DFT results

formula; space group; case; method; remark; charge-state +3 formation energy (EF at the VB maximum) [eV]; charge-state +2 formation energy (EF at the VB maximum) [eV]; charge-state +1 formation energy (EF at the VB maximum) [eV]; charge-state -1 formation energy (EF at the VB maximum) [eV]; formation energy (EF = Eg/2) [eV]
ordered Mg₀.₇₅Cd₀.₂₅Te; P-43m; As_Te defect, chemically ordered alloy, growth conditions giving the lowest formation energy, Δμ(As) = -0.09 eV, Δμ(Te) = -0.81 eV with respect to elemental As and Te; r2SCAN+rVV10 with HSE06 band edges; not checked against measurements; 1.26; 1.16; 1.06; 2.09; 0.71